DFT results

Formula & Symmetry & Theory & R2SCAN gap with the coupling [eV] \\
\hline
rhombohedral TlYS$_{2}$ & R$\bar{3}$m, No. 166 & r²SCAN+SOC & 1.64 \\
CaMg2CrN4 & Pmn21 & r²SCAN+SOC & 1.99 \\
hexagonal SrAs$_{2}$O$_{6}$ & P6$_{3}$/mcm, No. 193 & r²SCAN+SOC & 4.39 \\
RaPbSe2 & Pmm2 & r²SCAN+SOC & 0.76 \\
orthorhombic Cs$_{2}$PbCl$_{3}$F & Immm, No. 71 & r²SCAN+SOC & 2.38 \\
monoclinic C$_{10}$H$_{10}$Cl$_{2}$O$_{3}$ & P2$_{1}$, No. 4 & r²SCAN+SOC & 4.13 \\
NaLiCO3 & P1 & r²SCAN+SOC & 5.38 \\
brownmillerite Sr$_{2}$ScGaO$_{5}$ & - & r²SCAN+SOC & 3.44 \\
monoclinic C$_{6}$H$_{13}$FO$_{5}$ & P2$_{1}$, No. 4 & r²SCAN+SOC & 6.01 \\
orthorhombic NH$_{4}$(HBr)Br & Imm2, No. 44 & r²SCAN+SOC & 5.06 \\
Al2AsS4 & P4/nnc & r²SCAN+SOC & 2.47 \\